DFT results

4H-SiC (P63mc), Cl on C's site next to vanadium (V, which isn't a vacancy) on Si's site, 4H polytype, charge -1, spin 3/2, on the hexagonal site of C and the hexagonal site of Si, about Cs symmetry, nucleus: Cl with 2 Si at 2.19 to 2.20 Å and 1 V at 2.34 Å, part of the defect, 2.34 Å from the atom with the most spin
functional: DD-PBE0 on HSE06 geometries
remark: the isotropic part lacks core polarization
isotropic hyperfine parameter A_iso of chlorine-35: 6.68 MHz
³⁵Cl dipolar hyperfine constant T (A∥ = a_iso + 2T): 0.67 MHz